First-principles data

Q: What does transition-state theory on PBEsol give for one Ru atom coadsorbed with 0.25 monolayer of C on Cu(100) (remark: not checked against measurements; the adatom is metastable, as it's lower once it enters or rearranges the surface; the added element's arrangement is assumed; the prefactor is assumed, and may be tenfold off)?
A: The single-path hopping rate in the most favourable direction at 25 °C is 310000 s⁻¹, the single-path hopping rate in the most favourable direction at 100 °C is 1.1e+07 s⁻¹, the single-path hopping rate in the most favourable direction at 250 °C is 7.5e+08 s⁻¹ and the single-path hopping rate in the most favourable direction at 400 °C is 8.2e+09 s⁻¹.